Computed values

## alpha-SnO (space group P4/nmm), F on O's site next to interstitial H, charge +2, C1 symmetry
PBEsol at r2SCAN's lattice results
H-O bond distance at the defect in the 72-site cell with one k-point: 1.002 angstrom
shortest F–Sn bond length at the defect (72-site supercell, single k-point): 2.276 angstrom